| crystal | space group | method | formation energy [eV per atom] |
|---|---|---|---|
| tetragonal NiGa2Se4 | I4/m | r²SCAN+rVV10 | -0.5 |
| BaPdH3 | Pm-3m | DFT (PBEsol) | -0.6 |
| rhombohedral Cu3TaSe3S | R3m | DFT (PBE) | -0.5 |
| hexagonal NaCuS | P-6m2 | r²SCAN+rVV10 | -0.8 |